r²SCAN+rVV10 gives the band of the Si-H stretch of SiH bonded to three Si (one mode per cell) at the reacting site after the step Si2H6(g) → Si2H5* + H* (at neighbouring atoms of two dimers in one row (bare Si and bare Ge)) on bare Si(001)-2×1 (2.4 nm² cell) (remark: not checked against measurements; the product may have lower forms) a surface-normal component of the infrared intensity per cell of 10 km/mol.
rev-vdW-DF2 gives the band of the umbrella of CH3 bonded to O (3 modes per cell) at the reacting site after the step O-H* + Si(nPr)(OMe)3 → O-Si(OMe)3* + C3H8 on Q³ α-cristobalite SiO$_2$(101) surface (4.9 SiOH nm⁻²) (1.6 nm² cell) (remark: not checked against measurements; the product may have lower forms) a surface-normal component of the infrared intensity per cell of 2.2 km/mol.
DFT (PBEsol) gives the band of the bend of OH bonded to Si (3 modes per cell) at the reacting site before the step O-H* + HfCl4 → O-HfCl3* + HCl on β-Si$_3$N$_4$(0001) (OH: 6.0 nm⁻², NH: 6.0 nm⁻²) (1.5 nm² cell) (remark: not checked against measurements; rough, from few k-points) an IR band intensity per simulation cell (sum over both field directions parallel to the surface) of 230 km/mol.
rev-vdW-DF2 gives the band of the antisymmetric N-H stretch of weakly hydrogen-bonded NH2 bonded to Al (2 modes per cell) at the reacting site before the step N-H* + N-Hf(NH2)3* → (N)2Hf(NH2)2* + NH3 (earlier: HfCl4 binds at N-H and loses Cl as HCl, then NH3 replaces the grafted group's Cl with NH2, releasing HCl (three times)) on AlN(10$\bar{1}$0) surface with each top-layer Al capped by one NH$_2$ and each top-layer N by one H (0.9 nm² cell) (remark: not checked against measurements) a surface-normal component of the infrared intensity per cell of 0.3 km/mol.
rev-vdW-DF2 predicts that the band of the bend of OH bonded to two Al and Ti (the 2nd highest in wavenumber of 4 such; one mode per cell) at the reacting site after the step O-SiMe3* + TiCl4 → O-TiCl3* + SiMe3Cl (earlier: SiMe3(NMe2) binds at O-H and loses NMe2 as HNMe2) on hydroxylated α-Al$_2$O$_3$(0001) (15.3 bridging OH/nm²) (1.4 nm² cell) (remark: not checked against measurements; the product may have lower forms) has a surface-normal component of the infrared intensity per cell of 41 km/mol.
rev-vdW-DF2 gives the band of the In-O stretch of OH bonded to Hf and In (mixed with the symmetric In-O stretch of OH bonded to three In; one mode per cell) at the reacting site after the step O-H* + HfCl4 → O-HfCl3* + HCl on hydroxylated (111) surface of bixbyite In$_2$O$_3$ with a bridging OH density of 3.4 nm⁻² (1.8 nm² cell) (remark: not checked against measurements; noisy force constants; the product may have lower forms; less sure, as it couples to atoms that were held) a surface-normal component of the infrared intensity per cell of 12 km/mol.
DFT (PBEsol) predicts that the band of the bend of OH bonded to Hf and two La (the highest in wavenumber of 3 such; one mode per cell) at the reacting site before the step O-H* + O-HfCl3* → (O)2HfCl2* + HCl (earlier: HfCl4 binds at O-H and loses Cl as HCl) on hydroxylated hexagonal La2O3(0001), with 10.0 OH per nm² (1.2 nm² cell) (remark: not checked against measurements; one of several forms of this termination; rough, from few k-points) has an IR band intensity per simulation cell (sum over both field directions parallel to the surface) of 250 km/mol.
DFT (PBEsol) gives the band of the antisymmetric C-H stretch of CH3 bonded to In (4 modes per cell) at the reacting site after the step InMe3 → InMe2* + Me* on Ru(0001) with no preadsorbed species (1.0 nm² cell) (remark: not checked against measurements; the product may have lower forms) a surface-normal component of the infrared intensity per cell of 4.0 km/mol.